RhIn₆ (#123) was studied in DFT-PBEsol, where its bulk modulus B equals 60 GPa.

Within optB86b-vdW, lead incorporated on the copper sublattice (Pb_Cu) in K₂CuNbS₄ (#70) (1 in 4) is found to have a cell spin magnetic moment of 1.002 Bohr magnetons and a largest atomic spin magnetic moment of 0.333 Bohr magnetons.